DFT results

Task: estimate the r²SCAN+rVV10 result for the band of the bend of OH bonded to Si (mixed with the Si-O stretch of OH bonded to Si; motion of the slab's own bonds; one mode per cell) at the reacting site before the step O-H* + Ru(EtCp)(dmpd) → O-Ru(EtCp)* + Hdmpd (dmpd = 2,4-dimethylpentadienyl) on α-cristobalite SiO2(101) with 4.9 single silanols per nm² (1.6 nm² cell) (remark: such values missed their lab check in r2SCAN+rVV10).
Answer: harmonic wavenumber 983 cm-1

Q: What does PBE0-D3(BJ)//ωB97X-D3(BJ) give for gaseous Ti(CF3)4 (name: tetrakis(trifluoromethyl)titanium) (remark: not checked against measurements)?
A: The vertical ionization energy is 11.23 eV, the vertical electron affinity is 3.20 eV, the adiabatic electron affinity is 3.83 eV and the anion vertical detachment energy is 4.39 eV.

Q: What does ωB97M-V/SMD//B3LYP-D4 give for aqueous-phase rupture of the Ge–Si linkage in Ge(OH)3-SiH3, a cluster mimicking SiGe, by OH⁻ in the presence of N(CH3)4⁺ (microsolvated by 3 additional H2O, c(preassociated etchant) = 1 mol/L, associative path) (remark: this method missed its lab check; ωB97M-V's barriers for Ge and SiGe are far above those from measured etch rates)?
A: The Gibbs energy barrier at 25 °C (largest rise from the reactants or any minimum reached first) is 80.9 kJ/mol and the log10 of the Eyring rate per bond in s⁻¹ (25 °C, 1 mol/L of preassociated etchant) is -1.4.

Task: estimate the r²SCAN+rVV10 result for the ligand transfer F* + AlF(CH3)2 → CH3* + AlF2(CH3), which hands CH3 to a top Zn atom (originally bonded to 4 F and 1 O) on fluorinated wurtzite ZnO(10-10), with 11.9 F per nm² (1.34 nm² cell) (remark: not checked against measurements; the surface is metastable, as it has a lower form).
Answer: energy of the most strongly bound state found (relative to the separated reactants) -2.79 eV and reaction energy (from the most strongly bound state found to the separated products) 2.39 eV